Computed values

[ωB97X-D3(BJ)] gaseous W(CO)5(py)⁺, doublet, cation of: pentacarbonyl(pyridine)tungsten: shortest centre–ligand W–C bond distance = 2.064 Å, longest W(center)–C(ligand) distance = 2.096 Å, R_W–N = 2.235 Å, smallest angle subtended at tungsten by two bonded carbon atoms = 85 °, ∠(C–W–C)_max = 179 °, smallest C–W–N bond angle = 91 °